Computed values

Nb₃W₂Si₃C [P4/mmm] by r²SCAN+rVV10 -> compression modulus 232 GPa